crystal	space group	theory	result
MnZn7	Fm-3m	r2SCAN meta-GGA	maximum local moment m_max 3.40 μ_B; magnetization 0.00 T; magnitude of the spin polarisation of the Fermi-level density of states 0.0 %; E(lowest non-FM order) − E(FM) -84 meV per magnetic atom
LiBa2As	P63/mmc	DFT (PBE)	maximum local moment m_max 0.04 μ_B; magnetization 0.03 T; magnitude of the spin polarisation of the Fermi-level density of states 33 %; E(lowest non-FM order) − E(FM) 4.5 meV per magnetic atom
W6Co6Be	R-3m	r2SCAN meta-GGA	magnetic moment 0.0 μB/atom
CsLuMnSe3	Cmcm	HSE06 hybrid DFT	computed min. direct gap 3.10 eV
ReSeI	I-4m2	optB86b-vdW	magnetic moment 0.0 μB/atom
Li3MnTaO5	P-1	r²SCAN+U	volume per atom 10 Å³/atom
Nb(BO3)(TeO3)	Pc	HSE06 hybrid DFT	computed min. direct gap 4.49 eV; ρ 3.93 g/cm3; decomposition energy ΔEd (compound minus competing phases) 44 meV atom⁻¹
Ag2YTe2I	R3m	r2SCAN meta-GGA	ρ 5.76 g/cm3; decomposition energy ΔEd (compound minus competing phases) 67 meV atom⁻¹; cohesive energy 3.43 eV/atom